DFT results

Q: What does r2SCAN+rVV10 give for the (210) surface plane of tausonite (strontium titanate)?
A: The surface energy σ is 1.51 J m-2.